formula  symmetry  system  theory  work function [eV]
monoclinic ZrTaO₄ (zirconium tantalum oxide)  P2₁/c, no. 14  (001) surface, O-terminated, with O and ZrTa beneath  r2SCAN meta-GGA  3.55
VPd6In  P4/mmm  (001) surface, ending in PdIn over 2 Pd  r2SCAN meta-GGA  4.17
W4O10(PO4)  P212121  (001) surface, ending in O over WO, O, O and W  r2SCAN meta-GGA  6.30
hexagonal intermetallic ThAu₂(0001)  P6/mmm, no. 191  terminated by a half-occupied layer of Au, with Th beneath  r2SCAN meta-GGA  3.96
triclinic Ta₃S₅ (tantalum sulfide)  P1, no. 1  (21-2) surface, terminated by 2 Ta (out of 5 Ta), with 5 S beneath  r2SCAN meta-GGA  3.60
cubic intermetallic TaFeRu₂(100)  Fm-3m, no. 225  TaFe-terminated, with 2 Ru beneath  r2SCAN meta-GGA  3.86
stannite Cu2MnSnSe4  I-42m  (103) surface, ending in half a plane of Mn over Se  r2SCAN meta-GGA  5.29
hexagonal BaAuSb (barium gold antimonide)  P6₃/mmc, no. 194  (0001) surface, terminated by a half-occupied layer of Ba, with AuSb beneath  r2SCAN+rVV10  1.40
orthorhombic UPdGe (uranium palladium germanide)  Pnma, no. 62  (001) surface, PdGe-terminated, with U beneath  r2SCAN meta-GGA  4.38
cubic Sr₃Nb₄O₁₂ (strontium niobium oxide)  Im-3, no. 204  (100) surface, Sr₃O₄-terminated, with 2 O beneath  r2SCAN meta-GGA  1.78
hexagonal Ti₂AlN (titanium aluminum nitride)  P6₃/mmc, no. 194  (0001) surface, Al-terminated, with Ti beneath  r2SCAN meta-GGA  4.01
tetragonal intermetallic HfTaSn(110)  I4/mmm, no. 139  HfSn-terminated, with Ta beneath  r2SCAN meta-GGA  4.34